compound; symmetry; system; experiment; method; remark; result
AsPTa2; Imm2; +1.6% (100) biaxial strain, out-of-plane dimension fixed; -; GGA-PBEsol; -; "ΔE vs. the undeformed cell 11.23 meV/atom; average in-plane stress (σ_xx + σ_yy)/2 (tensile > 0) 6.784 GPa"
YAlO3; Pnma; -; -; HSE06@PBE; -; calculated lowest direct band-gap energy E_dir 7.604 eV
Ba2O6ScTa; P4/mmm; -2.4% (001) biaxial strain; -; GGA-PBEsol; doubtful; "average ε_∞ 5.116; long-wavelength refractive index n_∞ averaged over polarisation directions 2.262"
MgSc2GeO6; P21/c; at 15 GPa; -; GGA-PBEsol; without LO-TO splitting; top zone-centre optical mode 744 cm-1
ZrTiN2; P4/mmm; -; -; r²SCAN; -; formation energy from the elements -1.9 eV/atom
Al2BN3; P6_3mc; -; -; GGA-PBEsol; -; calculated lowest direct band-gap energy E_dir 4.528 eV
hcp Fe; P6_3/mmc; -; -; EAM (force field); without LO-TO splitting; top zone-centre optical mode 260 cm-1
O6Pb2SnTi; P4mm; -; -; GGA-PBEsol; -; "lattice parameter a 3.992 Å; unit-cell parameter c 8.174 Å; ρ 8.627 g/cm3; mean NN distance 2.080 Å; shortest Sn–X distance (X in the first shell) 2.003 Å; maximum distance from Sn to its first-shell neighbors 2.251 Å"
GeSi; Pmma; -; -; GFN1-xTB (tight binding); -; K_0 77 GPa
MoO6W; P4mm; +2.4% (110) biaxial strain; -; CHGNet 0.3.0 (machine-learned potential); -; average in-plane stress (σ_xx + σ_yy)/2 (tensile > 0) 7.580 GPa
SeTe2Zn3; P-3m1; -; -; GGA-PBEsol; -; average volume per atom 21 A^3/atom
PdPtSi2; Pmn2_1; -; -; DFT-LDA; -; average volume per atom 15 A^3/atom
N4Si2Sn; P2_1/m; -; -; GGA-PBEsol; -; average volume per atom 12 A^3/atom
RbGaCuAs2; P-4m2; at 6 GPa; -; DFT-LDA; -; average volume per atom 22 A^3/atom
HgMg7S6Se2; Cm; -; -; HSE; -; calculated electronic band gap 2.8 eV
ScBi2AlO6; R3; -; -; DFT-LDA; -; reciprocal of the direction-averaged inverse hole effective mass 2.616 m0
InMg5; P-62m; +1.6% (0001) biaxial strain; -; GGA-PBE; -; out-of-plane strain ε_⊥ for the (0001) orientation -1.307 %
HILi2O; Pnma; -; -; LAK; doubtful; reciprocal of the direction-averaged inverse hole effective mass 2.475 m0
MoTe2V; P-3m1; -; -; MACE-MPA-0 (machine-learned potential); without LO-TO splitting; top zone-centre optical mode 162 cm-1
AlCrN2Ti4; P-6m2; uniaxial [0001] strain of -0.5%; -; GGA-PBEsol; -; average volume per atom 12 A^3/atom
GeO4Sn; F-43m; -; -; GGA-PBE; doubtful; reciprocal of the direction-averaged inverse hole effective mass 2.650 m0
Ag2Si2Sr; I4/mmm; +1% (001) biaxial strain; -; GGA-PBEsol; -; out-of-plane strain ε_⊥ for the (001) orientation -0.893 %
DyFeCo4; P-6m2; +1% biaxial strain in the (0001) plane, other dimensions held; -; GGA-PBEsol; -; "density of states N(E) averaged over approximately E_F ± 0.2 eV 2.083 states/eV per atom; spin polarization around the Fermi energy -81.50 %; maximum site-projected spin moment 4.584 Bohr magnetons; ΔE vs. the undeformed cell 2.833 meV/atom; average in-plane stress (σ_xx + σ_yy)/2 (tensile > 0) 3.221 GPa"
CGe2Si3; P3m1; P = 2 GPa; -; GGA-PBE; -; density of states N(E) averaged over approximately E_F ± 0.2 eV 0.141 states/eV per atom
STeZn2; P-4m2; -2.25% (110) biaxial strain, out-of-plane dimension fixed; -; Stillinger-Weber (force field); without LO-TO splitting; top zone-centre optical mode 442 cm-1
B2 AuZn; Pm-3m; -; a = 3.146 Å (B2 (CsCl type)); GGA-PBEsol; -; "lattice parameter a 3.129 Å; ρ 14.21 g/cm3; mean NN distance 2.710 Å; shortest Au–X distance (X in the first shell) 2.710 Å; maximum distance from Au to its first-shell neighbors 2.710 Å"
Al4BInN6; P3m1; -; -; SevenNet-0 (machine-learned potential); -; average volume per atom 11 A^3/atom
AgHf2; Cmmm; -; -; GGA-PBE; -; "density of states N(E) averaged over approximately E_F ± 0.4 eV 1.209 states/eV per atom; E − E(I4/mmm ordering) 233.5 meV/atom"
GeN4SiSn; Cm; +1% (001) biaxial strain, out-of-plane dimension fixed; -; PBE0@PBE; -; calculated electronic band gap 2.9 eV
chalcopyrite Sb2SnZn; -; -; -; optB88-vdW; -; lowest optical-branch frequency at the BZ center (negative for an imaginary mode) 40.34 cm-1
CGeSi2; P3m1; uniaxial [1-100] strain of +1.5%; -; rev-vdW-DF2; -; density of states N(E) averaged over approximately E_F ± 0.4 eV 0.218 states/eV per atom
HfNbO6Sr2; P4/mmm; -; -; SevenNet-l3i5 (machine-learned potential); -; K_0 159 GPa